ωB97M-V/SMD//B3LYP-D4 gives the aqueous cleavage of the Si-N bond of SiF3-NHSiH3 (a cluster model of silicon nitride) by HF2⁻ with NH4⁺ (3 further explicit waters, etchant at 1 mol/L, its parts already together, associative path) (remark: this method missed its lab check; rough, as its top isn't a saddle; ωB97M-V's Si-N barriers are far below those from measured etch rates) a largest free energy barrier at 25 °C measured from the reactants or any preceding minimum of 34.1 kJ mol⁻¹ and a common logarithm of the transition-state theory (TST) rate per bond per second with 1 molar pre-associated etchant at 25 °C of 6.8.
ωB97M-V/C-PCM//B3LYP-D4 predicts that the cleavage of the Si–N bond of the silicon nitride cluster model Si(OH)3-NHSiH3 by HCl in aqueous solution (associative route in 1 M pre-associated etchant with 3 extra explicit solvent waters) (remark: this method missed its lab check; ωB97M-V's Si-N barriers are far below those from measured etch rates) has a largest free energy barrier at 25 °C measured from the reactants or any preceding minimum of 48.0 kJ mol⁻¹ and a common logarithm of the transition-state theory (TST) rate per bond per second with 1 molar pre-associated etchant at 25 °C of 4.4.